First-principles data

With r²SCAN+rVV10, we obtain for a single Cu adatom on Si(100)-(2×1), with one H on each dimer atom (remark: this method missed its lab check on barriers; a lower route may have been missed; the adatom is metastable, as it's lower once it enters or rearranges the surface; it may sink or react before it hops; may depend on the cell and k-mesh) a hopping diffusion barrier in the easiest direction of 0.310 eV. Calculations on the reaction CH3NH2* → CH2NH2* + H* on Mo(321) with r²SCAN+rVV10//rev-vdW-DF2 (remark: the same calculation in rev-vdW-DF2 missed its lab check) yield an activation barrier from the adsorbed reactant of 0.63 eV and an energy of the transition state relative to the gas-phase reactant of -0.86 eV. Calculations on the O–C complex (O_N–C_Si) in beta-Si₃N₄ (charge 0, spin 1/2, on the N site with 3 Si at a mean 1.73 Å, about Cs symmetry, nucleus: Si with 4 N at 1.72 to 1.77 Å, 2.79 Å from the atom with the most spin, mean of 2 alike) with PBEsol on HSE06 geometries (remark: the isotropic part lacks core polarization) yield an isotropic ²⁹Si hyperfine coupling a of -4.88 MHz and an axial ²⁹Si hyperfine coupling b (A∥ = a + 2b) of -1.42 MHz. With DFT (r2SCAN), we obtain for H interstitial in amorphous In-Ga-Zn-O (In:Ga:Zn = 1:4:1) (Q = -1, μ_3-hydroxo, r(M–O) = 2.02, 2.17, 2.23 Å for M = Ga, In, Zn, shortest r(H···O′) = 2.36 Å) (remark: a learned potential made the glass; this method's wavenumbers just missed their lab check) a harmonic O-H stretch wavenumber of 3698 cm-1, a O-H bond length of 0.969 Å and a Bader charge of H of 0.59 e. Calculations on EtSH adsorbed on fluorinated α-Al2O3(0001), with 15.3 bridging F per nm² (adsorbed as the whole molecule, 0.73 per square nanometre) with RPBE-D3//r²SCAN+rVV10 (remark: not checked against measurements) yield an adsorption energy (negative if bound) of -0.30 eV. Calculations on a Zn atom (bonded to 4 O; to 5 O without the defect; 2.22 Å from the defect) at an O vacancy (charge 0; the missing O was bonded to 2 In and 2 Zn; nearest metals In at 1.7 Å, In at 2.2 Å, Zn at 2.2 Å, Zn at 2.6 Å and In at 3.4 Å) in amorphous In-Ga-Zn oxide (In:Ga:Zn = 4:2:3) with HSE06 on r²SCAN geometries (remark: such values missed their lab check; a learned potential made the glass; the sign means little, as η is near 1) yield a quadrupole coupling C_Q of ⁶⁷Zn of -11.3 MHz. With hybrid DFT (HSE06), we obtain for interstitial O in InGaZnO4 (space group P2/m) (Ga and Zn ordered in rows, charge -1, spin 1/2, about Cs symmetry, nucleus: O with 1 Ga at 1.96 Å and 3 In at 2.12 to 2.34 Å, 4.45 Å from the atom with the most spin) (remark: this charge is never the stable one; the state is in doubt) a net p spin on the atom (in its PAW sphere) of 0.053 electrons. With HISS, we obtain for V_O defect in the interface region of a-Al₂O₃ on a-SiO₂ (0.5 Å deep in the a-Al₂O₃ layer measured from interface 2, bonded to 3 Al) (remark: one site in one model; includes a wider rearrangement of the stack; not converged with the cell's size; a lower structure may be missing; the same calculation in HSE06 missed its lab check) an effective correlation energy U (charge +1) of -0.92 eV. With DFT (r2SCAN), we obtain for H at an interstitial site in a-In₂O₃ (sample mean, E_F at the conduction-band edge, referenced to ½H₂) (remark: a learned potential made the glass; the activation energy is too high, to judge by measurements) a lowest formation energy plus long-range migration barrier (charge +1) of -0.47 eV. With HSE06 on r²SCAN+rVV10 geometries, we obtain for YAlO₃ crystallizing in the ilmenite structure type (fully optimized at 0 GPa) (remark: not checked against measurements; the ilmenite-type cell's phonons weren't tested) an energy relative to the perovskite phase of 886.6 meV per formula unit. Calculations on Gd-doped wurtzite GaN with Gd on 25% of cation sites (zero external stress, single Ga₃₆Gd₁₂N₄₈ SQS cell, concerted ferroelectric switching via layered hexagonal geometry) with HSE06 on r²SCAN+rVV10 geometries (remark: not checked against measurements) yield a switching barrier of 338.1 meV per formula unit. Calculations on the reaction Sr-O + H2O → Sr-OH + H-O of one molecule with one Sr-O bond in a-SrTiO₃ (at one 2.59 Å bond picked as typical, with the attacked Sr bonded to 7 O, and the leaving O to 1 Ti and 3 Sr at angles of 106°, 110° and 118° to the bond, in the product) with r²SCAN+rVV10 (remark: a learned potential made the glass; other bonds change too; the attacked bond doesn't fully break) yield a Bader charge of the attacked Sr of 1.62 e, a Bader charge of the leaving O of -1.38 e, a Bader charge of the molecule's O of -1.37 e and a Bader charge of the transferred H of 0.63 e. With ωB97M-V//ωB97X-D3(BJ), we obtain for the silylation channel of the gas-phase In(CH₃)₃ + SiHCl₃ reaction leading to In(SiCl₃)(CH₃)₂ + CH₄ (remark: not checked against measurements) a reaction enthalpy at 298 K of -57.9 kJ/mol, a Gibbs energy of reaction at 100 °C and 1 bar of -45.9 kJ/mol, a Gibbs energy of reaction at 200 °C and 1 bar of -41.8 kJ/mol, a Gibbs energy of reaction at 300 °C and 1 bar of -37.5 kJ/mol and a Gibbs energy of reaction at 400 °C and 1 bar of -32.9 kJ/mol. With r²SCAN+rVV10, we obtain for an antiparallel bilayer of PtS2 on H-MoTe2 in AbA CbA stacking (sites lettered from the bottom, anions in capitals, strained to a common lattice) (remark: not checked against measurements) a calculated band gap of 0.7 eV. Calculations on the gas-phase dissociation Ru(chd)(CO)⁺ → Ru(chd)⁺ + CO (chd: 1,3-cyclohexadiene) with ωB97M-V//ωB97X-D3(BJ) (remark: not checked against measurements; far from the other functionals) yield a dissociation energy at 0 K of 1.59 eV. Calculations on SiHCl adsorbed on Si-terminated C54-TiSi2(111) with rev-vdW-DF2 (remark: some starts fell apart, so it may be short-lived) yield a shortest bond from adsorbate Si to surface Si of 2.52 Å, a shortest bond from adsorbate Si to surface Ti of 2.54 Å, a Si-H bond length within the adsorbate of 1.50 Å and a Si-Cl bond length within the adsorbate of 2.10 Å. Calculations on one HF molecule in porous carbon-doped oxide (SiCOH) with a methyl-to-silicon ratio of 2:3 (Si₂₇C₁₈O₄₅H₅₄ supercell) (most favorable site in one cell, center to nearest glass atom 2.65 Å before insertion, shortest contact after insertion 1.66 Å for H–O) with PBE0-D3(BJ) on r²SCAN+rVV10 geometries (remark: not checked against measurements; the glass is a bond-switching model) yield a solution energy (from the free gas, negative if bound) of -0.47 eV. With PBEsol ΔSCF on r²SCAN geometries, we obtain for a substitutional Ir impurity at the Hf site (Ir_Hf) in monoclinic HfO₂ (space group P2₁/c, #14) (charge -1, atom: O with 3 Hf at 2.06 to 2.11 Å, 2.9 Å from the defect) (remark: such values missed their lab check) a core-level O 1s binding-energy shift (relative to the same site in the perfect crystal) of -0.92 eV and a core-level O 1s binding-energy shift (relative to the mean over O's sites in the perfect crystal) of -0.68 eV. With CCSD(T)//PBE0-D3(BJ), we obtain for the gas-phase reaction Hf(NHMe)4 → HfH(NHMe)3 + HN=CH2 (remark: not checked against measurements; the saddle lies below the separated products) an activation enthalpy at 298 K (one step) of 169.1 kJ/mol. With DFT (r2SCAN), we obtain for BN (space group F-43m) (in tension along [100], other stresses relaxed) a strain energy (at 15% tensile strain) of 296.4 meV/atom, a strain energy (at 17.5% tensile strain) of 397.5 meV/atom, a strain energy (at 20% tensile strain) of 510.9 meV/atom, a strain energy (at 22.5% tensile strain) of 635.6 meV/atom and a strain energy (at 25% tensile strain) of 770.5 meV/atom. With B2GP-PLYP-D3(BJ)//ωB97X-D3(BJ), we obtain for F-atom loss on electron ionization of gaseous RuF₂(NH₂) (products: RuF(NH₂)⁺ + F + 2 e⁻) (remark: not checked against measurements; a ground state's spin is unsure; spin-contaminated) a thermochemical threshold energy at 0 K of 12.80 eV. Calculations on the reaction Hf(MeCp)2Me2 → HfC13H15* + H* + H* + CH3* (in which further bonds part too; Hf(MeCp)2Me2 = dimethylbis(methylcyclopentadienyl)hafnium) on bare W(110) (1.13 nm² cell, gas at 10 Pa) with transition-state theory on optB88-vdW//r²SCAN+rVV10 (remark: r2SCAN+rVV10 missed its lab check on sticking probabilities; a higher saddle may lie on the way; crowded by its periodic images; other bonds change too; the adsorbed molecule has a nearly broken bond; with estimated vibrations) yield a Arrhenius activation energy of the reaction from the adsorbed state (250 °C) of 0.15 eV and a log10 of the rate constant of the reaction from the adsorbed state in s⁻¹ (250 °C) of 12.0. With HSE06 on r²SCAN+rVV10 geometries, we obtain for Zr-substituted anatase TiO₂ (1 Zr on Ti sites per 8 formula units) (film orientation: (101), biaxial strain: 0%, SG: P4̄2m) (remark: not checked against measurements) a calculated band gap of 3.7 eV. With ωB97M-V/SMD//B3LYP-D4, we obtain for the fourth transition state in the aqueous cleavage of the Si-O bond of SiF3-OSi(OSiH3)3 (a cluster model of SiO2) by acid hydrolysis with H3O⁺ (3 further explicit waters, etchant at 1 mol/L, associative path; at this point: Si-O breaks) a Si-O Wiberg bond order (bond to the leaving group) of 0.27, an intrinsic atomic orbital charge on the central Si of 2.05 e and an intrinsic atomic orbital charge on the leaving O of -0.85 e.